Rb2U3OsO12 (space group C2/m) | HSE06 | calculated energy gap: 2.20 eV
EuRuGeSi (space group P2$_{1}$/m) | HSE06 | calculated energy gap: 0.00 eV
TlSr$_{2}$PuBr$_{8}$ (space group P2/m) | r2SCAN+U | calculated energy gap: 1.79 eV
Tl$_{2}$U$_{2}$HfTe$_{6}$ (space group C2/m) | HSE06 | calculated energy gap: 0.50 eV
MgIn$_{3}$Ga$_{4}$ (space group C2/m) | r²SCAN | calculated energy gap: 0.00 eV
Tl$_{2}$SeI$_{2}$Br$_{4}$ (space group I4/m) | r2SCAN+rVV10 | calculated energy gap: 1.53 eV
Cs$_{2}$Mg$_{3}$VF$_{12}$ (space group C2/m) | HSE06 | calculated energy gap: 3.43 eV
Zn$_{2}$Ga$_{3}$Al$_{7}$ (space group P2/m) | r²SCAN | calculated energy gap: 0.00 eV
PbCeV2O8 (space group I-4m2) | r²SCAN | calculated energy gap: 0.81 eV
Ce$_{4}$PuO$_{10}$ (space group I4/mmm) | r2SCAN+U | calculated energy gap: 1.65 eV
U$_{3}$MnSb$_{5}$ (space group P6$_{3}$/mcm) | r²SCAN | calculated energy gap: 0.00 eV
Li$_{4}$P$_{2}$O$_{7}$ (space group C2/c) | HSE06 | calculated energy gap: 7.55 eV